Computed values

Q: What does DFT (PBEsol) give for the potassium cobalt gallium fluoride KCoGaF6 in #149?
A: The magnetic moment is 0.3 μB/atom.

Task: estimate the optB88-vdW result for the strontium zirconium tin oxide Sr2ZrSnO6 in #12.
Answer: computed band gap 4.1 eV

Q: What does rev-vdW-DF2 give for V4SeS3Te4 in Cm?
A: The volume is 21 Å³/atom.

Task: estimate the DFT (PBEsol) result for the lutetium scandium antimonide Lu3ScSb4 in #221 (-3% axial strain in the [111] direction) (remark: doubtful).
Answer: extinction coefficient at 589 nm 2.171

Q: What does DFT (PBEsol) give for As2 B1 In3 Sb2 in #25?
A: The density of states within about 0.2 eV of the Fermi level is 0.141 states/eV per atom, the shear modulus (Hill average) is 22.22 GPa, the Young's modulus (Hill average) is 59.03 GPa, the Poisson's ratio (Hill average) is 0.328, the Vickers hardness (empirical estimate) is 3.355 GPa and the longitudinal speed of sound in a polycrystal is 3.880 km/s.

Q: What does HSE06 hybrid DFT give for the barium strontium titanium oxide BaSr2Ti3O9 in #123 (ε_biax = +1% in the (100) plane, all other strains zero)?
A: The computed band gap is 3.1 eV.

Q: What does DFT (PBEsol) give for the rubidium potassium sodium antimonide RbKNaSb in #186?
A: The bulk modulus is 14 GPa.

Task: estimate the SCAN result for the niobium oxide NbO in #221 (+1.5% axial strain in the [111] direction).
Answer: density of states within about 0.2 eV of the Fermi level 0.335 states/eV per atom

Q: What does r2SCAN meta-GGA give for the Hf-Mn-Au compound Hf2MnAu9 in #123 (using the Nb2MnAu9 cell parameters)?
A: The density of states within about 0.4 eV of the Fermi level is 0.682 states/eV per atom, the spin polarisation near the Fermi level is -8.07 % and the largest spin moment on one atom is 4.547 μB.

Q: What does r2SCAN meta-GGA give for ordered K2LiAl0.5Ga0.5P2 in #23 (at 8 gigapascals)?
A: The electron effective mass is 0.63 m_e.

Q: What does vdW-DF-cx give for the Pt-Hg-Cu compound PtHg4Cu3 in #47 (remark: doubtful: it includes the strain energy of another functional's geometry)?
A: The formation energy is -0.1 eV/atom.

Q: What does SCAN give for bcc Ge?
A: The density of states within about 0.2 eV of the Fermi level is 0.472 states/eV per atom and the mean Fermi velocity is 16.53 10⁵ m/s.

Task: estimate the r2SCAN meta-GGA result for the K-Tl-Zn-Bi compound KTlZn2Bi2 in #164.
Answer: density 6.814 g/cm³, mean distance to the nearest neighbour 3.015 Å, lattice constant a 4.661 Å and mean distance from the Bi site to its 3 nearest neighbours 2.701 Å

Q: What does HSE06 hybrid DFT give for the Hf-Cr-Mn compound Hf2CrMn in #225 (-3% axial strain in the [111] direction)?
A: The computed band gap is 0.0 eV.

Task: estimate the DFT (PBEsol) result for In5Br4I in C2/m (+1.2% shear strain between [001] and [010]).
Answer: energy relative to the unstrained cell 0.144 meV/atom and shear stress 0.172 GPa

Q: What does rMS-RPBEl give for the barium bismuth oxide Ba2Bi2O7 in #12?
A: The onset of strong absorption (10 per μm) is 2.033 eV, the reflectance at 589 nm is 22.89 %, the refractive index at 589 nm is 2.659, the extinction coefficient at 589 nm is 0.636, the refractive index at 193 nm is 1.736 and the extinction coefficient at 193 nm is 0.257.